Calculated properties

bare Ru(0001), reaction HfCp(NMe2)3 → Hf(C5H5)(NMe2)2* + NMe2* (HfCp(NMe2)3 = (cyclopentadienyl)tris(dimethylamido)hafnium) at a full inhibitor layer of thiophene (bound by thiophene → C4H4S*; 2.5 per nm²), less one molecule per cell,, 1.57 nm² cell by r²SCAN+rVV10 (remark: not checked against measurements) → reaction energy from the separated reactants to the adsorbed products -0.32 eV
loss of one Cl atom from adsorbed AlH3Cl to the Al/Sc-terminated Al3Sc(111) surface, leaving AlH3* and Cl* by RPBE//rev-vdW-DF2 (remark: this method puts whole depositions too far uphill) → Δ_rE for separately adsorbed species -0.23 eV
Ir(cyclo-CCH2CH2CHCHCH2CH2CH)* → Ir* + cyclo-CCH2CH2CHCHCH2CH2CH* on Ir(211) by r²SCAN+rVV10//rev-vdW-DF2 (remark: this method puts whole depositions too far uphill) → Δ_rE for separately adsorbed species 0.26 eV
loss of one F atom from adsorbed Ti(NH2)F2 to the N/Ti-terminated TiN(100) surface, leaving Ti(NH2)F* and F* by r²SCAN+rVV10//rev-vdW-DF2 (remark: this method puts whole depositions too far uphill) → Δ_rE for separately adsorbed species 0.63 eV